Within r²SCAN, CaAu2Zn6 [P4/mmm] is found to have a formation energy from the elements of -0.29 eV/atom.